DFT results

Formula; Case; Functional; Net Bader charge on the adsorbate [e]; Work function change on adsorption [eV]; Highest harmonic wavenumber of the adsorbate [cm-1]
SiH2Cl2 adsorbed on Si-terminated C54-TiSi2(111) precovered with 8.8 Si per nm²; 1.36 nm² cell; rev-vdW-DF2; -0.05; -0.14; 2213